Simulation summary

compound & space group & theory & remark & result \\
\hline
Ba$_{2}$ZnAsBi & P2$_{1}$/m & HSE06 & - & theoretical density 5.681 g/cc; average nearest-neighbor distance 2.782 Å; unit-cell edge length a 8.000 Å; cell length b 4.705 Å; lattice constant c 10.12 Å; conventional unit cell angle β 106.7 deg \\
BaSrMg5Ag5 & Pmmm & r²SCAN & - & theoretical density 5.097 g/cc; average nearest-neighbor distance 2.961 Å; unit-cell edge length a 4.647 Å; cell length b 6.032 Å; lattice constant c 10.29 Å; average distance from Sr to its 18 nearest neighbors 3.678 Å \\
MoV$_{2}$Ti$_{3}$ & Cmmm & r²SCAN & not the ground state; doubtful & theoretical density 6.139 g/cc; average nearest-neighbor distance 2.656 Å; unit-cell edge length a 4.298 Å; cell length b 13.56 Å; lattice constant c 3.169 Å; average distance from V to its 8 nearest neighbors 2.709 Å \\
Ti8CuNi2Pt & I4/mmm & r²SCAN & - & theoretical density 6.993 g/cc; average nearest-neighbor distance 2.656 Å; unit-cell edge length a 4.260 Å; lattice constant c 19.86 Å; average distance from Pt to its 8 nearest neighbors 2.702 Å; average distance from Cu to its 8 nearest neighbors 2.702 Å \\
Au$_{3}$Rb$_{2}$CsSbAs & Cm & PBEsol & - & theoretical density 7.180 g/cc; average nearest-neighbor distance 2.954 Å; average distance from Sb to its 3 nearest neighbors 2.647 Å; average distance from As to its 3 nearest neighbors 2.515 Å \\
Ag$_{3}$CuZr$_{2}$Si$_{4}$ & C222 & r²SCAN & - & theoretical density 6.941 g/cc; average nearest-neighbor distance 2.486 Å; unit-cell edge length a 5.468 Å; cell length b 10.89 Å; lattice constant c 5.479 Å; average distance from Cu to its 8 nearest neighbors 2.593 Å \\
Mo$_{2}$TaSe$_{4}$S$_{2}$ & Cm & r2SCAN+D3(BJ) & - & theoretical density 6.940 g/cc; average nearest-neighbor distance 2.472 Å; unit-cell edge length a 17.24 Å; cell length b 3.322 Å; lattice constant c 6.575 Å; conventional unit cell angle β 106.9 deg \\
HfRhSi & Pnma & r²SCAN & - & theoretical density 10.96 g/cc; average nearest-neighbor distance 2.542 Å; unit-cell edge length a 6.491 Å; cell length b 3.899 Å; lattice constant c 7.408 Å; average distance from Hf to its 11 nearest neighbors 2.885 Å \\
Zn$_{4}$NiPtScLa & Amm2 & r²SCAN & - & theoretical density 8.132 g/cc; average nearest-neighbor distance 2.540 Å; unit-cell edge length a 7.556 Å; cell length b 3.932 Å; lattice constant c 9.611 Å; mean La NN distance 2.723 Å \\
Nb4B7C & P-6m2 & r²SCAN & - & theoretical density 6.561 g/cc; average nearest-neighbor distance 1.949 Å; unit-cell edge length a 3.028 Å; lattice constant c 14.64 Å; average distance from B to its 3 nearest neighbors 1.799 Å; average distance from C to its 3 nearest neighbors 1.748 Å \\
PtTeSe$_{2}$S$_{2}$ & P1 & rVV10 & - & theoretical density 6.400 g/cc; average nearest-neighbor distance 2.557 Å; average distance from Se to its 2 nearest neighbors 2.653 Å; average distance from S to its 2 nearest neighbors 2.543 Å \\
SnPdSr & P-62m & r²SCAN & - & theoretical density 7.062 g/cc; average nearest-neighbor distance 2.983 Å; unit-cell edge length a 7.634 Å; lattice constant c 4.371 Å; average distance from Sn to its 6 nearest neighbors 3.013 Å \\